AlN, C-O pair (C_N–O_N), charge -1, spin 1/2, about Cs symmetry, nucleus: N with 4 Al at 1.86 to 1.91 Å, 1.9 Å from the atom with the most spin, mean of 2 alike by HSE06 (remark: this charge is never the stable one) → ¹⁴N A-tensor eigenvalue of smallest magnitude 26.2 MHz, ¹⁴N principal hyperfine coupling constant (middle by magnitude) 26.4 MHz, largest-magnitude principal component of the nitrogen-14 hyperfine interaction 31.7 MHz, core-polarization correction to the ¹⁴N Fermi-contact hyperfine coupling -1.16 MHz